* amorphous mixed oxide of indium, gallium and zinc in the atomic proportions 2:3:1, O atom (bonded to 2 In and 2 Ga; to 2 In and 1 Ga without the defect; 3.65 Å from the defect) at an O vacancy holding one H (charge -1; as H on metal; the missing O was bonded to 1 In, 2 Ga and 1 Zn; nearest metals In at 1.6 Å, Ga at 2.0 Å, Ga at 2.1 Å, Zn at 2.7 Å and Ga at 3.5 Å): r2SCAN (remark: such values missed their lab check; a learned potential made the glass; it may ionize in a larger cell; metals trap two of the electrons, and in HSE06 such forms are almost never as stable as charge +1) ¹⁷O quadrupolar coupling constant C_Q -2.81 MHz, asymmetry η$_{Q}$ of the quadrupole coupling tensor 0.38
* indium zinc oxide (amorphous, 1 In per 1 Zn), O atom (bonded to 3 In and 1 Zn; 2.71 Å from the defect) at an O vacancy holding two H (charge 0; as two H on metals; the missing O was bonded to 3 In; nearest metals In at 1.9 Å, In at 2.3 Å, In at 2.4 Å, Zn at 3.2 Å and Zn at 3.3 Å): LAK on r²SCAN geometries (remark: such values missed their lab check; a learned potential made the glass; includes a lasting rearrangement of the glass; the sign means little, as η is near 1) ¹⁷O quadrupolar coupling constant C_Q 1.56 MHz
* amorphous Ga$_{2}$O$_{3}$, O atom (bonded to 4 Ga at 1.91 to 2.23 Å), pristine structure from quench run 8: r2SCAN (remark: such values missed their lab check; a learned potential made the glass) ¹⁷O quadrupolar coupling constant C_Q 2.23 MHz, asymmetry η$_{Q}$ of the quadrupole coupling tensor 0.71
* amorphous In-Zn oxide (In:Zn = 1:5), O atom (bonded to 1 In and 3 Zn; 3.39 Å from the defect) at an O vacancy holding two H (charge 0; as two H on metals; the missing O was bonded to 2 In and 2 Zn; nearest metals Zn at 2.1 Å, Zn at 2.1 Å, In at 2.2 Å, In at 2.8 Å and Zn at 3.2 Å): r2SCAN (remark: such values missed their lab check; a learned potential made the glass) ¹⁷O quadrupolar coupling constant C_Q -2.46 MHz, asymmetry η$_{Q}$ of the quadrupole coupling tensor 0.74
* indium gallium oxide (amorphous, 2 In per 1 Ga), O atom (bonded to 2 In and 1 Ga at 1.88 to 2.15 Å), pristine structure from quench run 6: HSE06 on r²SCAN geometries (remark: such values missed their lab check; a learned potential made the glass) ¹⁷O quadrupolar coupling constant C_Q 3.47 MHz
* amorphous In-Ga oxide (In:Ga = 1:5), O atom (bonded to 3 Ga; 2.81 Å from the defect) at interstitial H (charge -1; as a hydroxyl; nearest metals Ga at 2.2 Å, Ga at 2.4 Å, In at 2.7 Å, In at 3.0 Å and Ga at 3.2 Å): r2SCAN (remark: such values missed their lab check; a learned potential made the glass; metals trap two of the electrons, and in HSE06 such forms are almost never as stable as charge +1; includes a lasting rearrangement of the glass) ¹⁷O quadrupolar coupling constant C_Q 7.16 MHz, asymmetry η$_{Q}$ of the quadrupole coupling tensor 0.32
* amorphous Ga-Zn oxide (Ga:Zn = 5:1), O atom (bonded to 3 Ga and 1 Zn; 3.34 Å from the defect) at an O vacancy holding two H (charge 0; as two H on metals; the missing O was bonded to 3 Ga; nearest metals Ga at 1.7 Å, Ga at 1.9 Å, Ga at 2.1 Å, Zn at 2.9 Å and Ga at 3.0 Å): r2SCAN (remark: such values missed their lab check; a learned potential made the glass) ¹⁷O quadrupolar coupling constant C_Q 2.97 MHz, asymmetry η$_{Q}$ of the quadrupole coupling tensor 0.31
* gallium zinc oxide (amorphous, 2 Ga per 1 Zn), O atom (bonded to 2 Ga and 1 Zn at 1.83 to 1.95 Å) (the 2nd highest in coupling of 4 such), pristine structure from quench run 6: HSE06 on r²SCAN geometries (remark: such values missed their lab check; a learned potential made the glass) ¹⁷O quadrupolar coupling constant C_Q 5.62 MHz
* amorphous In-Ga-Zn oxide (In:Ga:Zn = 1:1:2), O atom (bonded to 1 In and 2 Zn; to 2 In and 2 Zn without the defect; 3.66 Å from the defect) at an O vacancy (charge +2; the missing O was bonded to 2 In and 2 Zn; nearest metals Zn at 2.3 Å, In at 2.3 Å, In at 2.4 Å, Zn at 2.9 Å and Zn at 3.2 Å): LAK on r²SCAN geometries (remark: such values missed their lab check; a learned potential made the glass; includes a lasting rearrangement of the glass) ¹⁷O quadrupolar coupling constant C_Q -2.76 MHz
* amorphous mixed oxide of indium, gallium and zinc in the atomic proportions 2:1:3, O atom (bonded to 4 In; 3.78 Å from the defect) at an O vacancy holding one H (charge -1; as H on metal; the missing O was bonded to 1 In and 2 Zn; nearest metals Zn at 1.2 Å, In at 1.8 Å, Zn at 2.0 Å, Zn at 3.2 Å and Zn at 3.3 Å): HSE06 on r²SCAN geometries (remark: such values missed their lab check; a learned potential made the glass; it may ionize in a larger cell; metals trap two of the electrons, and in HSE06 such forms are almost never as stable as charge +1) ¹⁷O quadrupolar coupling constant C_Q -3.46 MHz
* non-crystalline InGaZnO$_{4}$ formed by cooling at 3 kelvin per picosecond, O atom (bonded to 2 In and 1 Ga; 3.15 Å from the defect) at an O vacancy (charge +2; the missing O was bonded to 1 Ga and 2 Zn; nearest metals Zn at 2.2 Å, Ga at 2.7 Å, Zn at 2.8 Å, Zn at 3.0 Å and Ga at 3.5 Å): HSE06 on r²SCAN geometries (remark: such values missed their lab check; a learned potential made the glass; includes a lasting rearrangement of the glass) ¹⁷O quadrupolar coupling constant C_Q 4.33 MHz
* gallium zinc oxide (amorphous, 1 Ga per 2 Zn), O atom (bonded to 3 Ga; 3.73 Å from the defect) at interstitial H (charge +1; as a hydroxyl; nearest metals Ga at 2.5 Å, Zn at 2.5 Å, Zn at 2.8 Å, Ga at 3.0 Å and Zn at 3.3 Å): r2SCAN (remark: such values missed their lab check; a learned potential made the glass; includes a lasting rearrangement of the glass) ¹⁷O quadrupolar coupling constant C_Q 6.11 MHz, asymmetry η$_{Q}$ of the quadrupole coupling tensor 0.35